Calculated properties

| formula | space group | case | functional | remark | result | observed |
|---|---|---|---|---|---|---|
| ScSbS3 | P21/m, monoclinic | - | r2SCAN+rVV10 | - | formation energy -1.29 eV/atom | - |
| cadmium mercury zinc telluride CdHg2Zn2Te5 | R3m, rhombohedral | - | Stillinger-Weber (force field) | - | volume 31.5 Å³/atom | - |
| GdNbO4 | C2/c | N substituting for O (3-fold site), 1 in 16 | DFT-PBEsol | - | lattice constant a 7.119 Å; lattice constant b 11.05 Å; lattice constant c 5.105 Å; mean distance from the doped site to its nearest neighbour 1.911 Å; change in volume per atom 0.796 % | - |
| intermetallic Co4Ni3Pt2Cu | Cm, monoclinic | - | DFT-PBEsol | - | mean distance from Ni to its 12 nearest neighbours 2.550 Å; mean distance from Pt to its 12 nearest neighbours 2.569 Å | - |
| palladium tin antimonide Pd6SnSb2 | P-62m, hexagonal | - | DFT (r2SCAN) | doubtful | density of states within about 0.4 eV of the Fermi level 0.367 states/eV per atom | - |
| potassium lithium copper chloride KLiCu2Cl4 | I222, orthorhombic | - | hybrid DFT (HSE06) | - | lattice constant a 6.473 Å; lattice constant b 7.594 Å; lattice constant c 8.197 Å; density 2.596 g/cm³; mean distance to the nearest neighbour 2.327 Å | - |
| Sc4SeS2 | R-3m | - | WC | - | density of states within about 0.4 eV of the Fermi level 0.656 states/eV per atom | - |
| titanium vanadium molybdenum nitride Ti2VMo5N4 | Pmm2, orthorhombic | neutral Mo monovacancy (site 1 of 5), 24-atom cell, from the pure elements | DFT-PBEsol | - | formation energy 2.73 eV | - |
| eta-TiNi3 | P63/mmc, hexagonal | - | DFT (r2SCAN) | - | formation energy -0.47 eV/atom | formation enthalpy -140.3 kJ/mol |
| ScAlO3 perovskite | Pnma | Ba substituting for Sc, 1 in 8 | DFT (LDA) | doubtful: it includes the strain energy of another functional's geometry | substitution energy 6.61 eV | - |
| Pd5AuAs | P4/mmm | neutral Pd vacancy (11-fold site), 28-atom cell | r2SCAN+SOC | - | density of states within about 0.4 eV of the Fermi level 0.510 states/eV per atom | - |
| MgVO3 | Cmcm | - | HLE17 | - | largest spin moment on one atom 1.108 μB | - |
| niobium telluride Nb2Te3 | C2/m, monoclinic | - | DFT (r2SCAN) | doubtful: it relaxed to a cell whose proportions differ from the given one's by over 8% | volume 26.9 Å³/atom | - |
| Ba2Cu3Se2O2 | I4/mmm | - | DFT-PBEsol | - | elastic constant C33 88.04 GPa; elastic constant C44 36.79 GPa; Poisson's ratio (Hill average) 0.270; longitudinal speed of sound in a polycrystal 4.247 km/s; transverse speed of sound in a polycrystal 2.384 km/s; elastic Debye temperature 302.5 K | - |
| Sr3HfAl2O9 | P-3m1 | neutral Sr vacancy (site 2 of 2), 45-atom cell, from the pure elements | SevenNet-l3i5 (machine-learned potential) | - | formation energy 8.39 eV | - |
| iron rhodium silicide FeRh4Si2 | R-3m, rhombohedral | (10-11) facet, 3.5 Å film | DFT-PBEsol | - | mean distance to the nearest neighbour 2.356 Å; distance between the film's outermost nuclei 2.689 Å; shortest distance between two atoms 2.332 Å | - |
| anti-ReO3 tricopper nitride | - | - | PBE0 | - | calculated widest gap near the Fermi level 1.626 eV; calculated gap between filled and empty levels 1.626 eV | band gap 1.75 eV |
| RuRh5Al6 | Immm | (001) surface, 6.3 Å film | optB88-vdW | - | work function 4.70 eV | - |
| Pd7CuAs2 | I4/mmm | (100) surface, 7.9 Å film | hybrid DFT (HSE06) | - | work function 4.63 eV | - |
| silver aluminum ditelluride | I-42d, tetragonal | Ru substituting for Al, 1 in 10 | r2SCAN+rVV10 | - | net spin moment of the cell 1 μB; largest spin moment on one atom 0.790 μB | - |
| BaLa2Pt | R-3m | - | HISS | - | density of states within about 0.2 eV of the Fermi level 1.195 states/eV per atom; mean Fermi velocity 2.041 10⁵ m/s | - |
| Bi2Sb4SeTe8 | C2/m, monoclinic | 2D slab, 2 layers | rVV10 | - | cleavage energy 0.43 J/m2 | - |
| ruthenium antimonide RuSb | Pnma, orthorhombic | (010) facet, 7.6 Å film | DFT-PBEsol | - | work function 4.59 eV | - |
| Hf2MnIn | P4/mmm | - | DFT-PBEsol | - | formation energy -0.23 eV/atom | - |
| In2Al2P3As | P3m1, trigonal | Sn substituting for Al (next to 1 As and 3 P), 1 in 8 | DFT (r2SCAN) | - | lattice constant a 4.087 Å; lattice constant c 13.34 Å; mean distance from the doped site to its 4 nearest neighbours 2.640 Å; change in volume per atom 1.844 % | - |
| cesium potassium chloride CsK2Cl3 | Immm, orthorhombic | (010) facet, 9.8 Å film | vdW-DF-C09 | - | ionization potential 5.59 eV | - |
| potassium indium double tungstate | P-3m1, trigonal | neutral O monovacancy (1-fold site), 36-atom cell, from the pure elements | hybrid DFT (HSE06) | doubtful: it includes the strain energy of another functional's geometry | formation energy 4.63 eV | - |
| iron monostannide | - | (10-11)-oriented film, about 8 Å thick, with In for the outermost Sn | hybrid DFT (HSE06) | - | calculated band gap 0.00 eV | - |
| intermetallic Y3Sn7 | Cmmm, orthorhombic | neutral Sn monovacancy (site 1 of 4), 30-atom cell, Y-rich | r2SCAN+D3(BJ)-ATM | - | formation energy -0.54 eV | - |
| zinc selenogallate | Fd-3m, cubic | - | MACE-MPA-0+D3(BJ) (machine-learned potential) | - | shear modulus (Hill average) 26.49 GPa; Young's modulus (Hill average) 71.33 GPa; elastic constant C11 93.37 GPa; elastic constant C12 69.20 GPa; elastic constant C44 44.48 GPa; Poisson's ratio (Hill average) 0.346 | - |
| D03-ordered triiron aluminide | - | Cd substituting for Fe (next to 8 Fe), 1 in 24 | SOGGA11 | doubtful | net spin moment of the cell 41.91 μB | - |
| calcium gold arsenide CaAuAs | P-6m2, hexagonal | - | rev-vdW-DF2 | - | density of states within about 0.2 eV of the Fermi level 0.289 states/eV per atom; mean Fermi velocity 4.489 10⁵ m/s | - |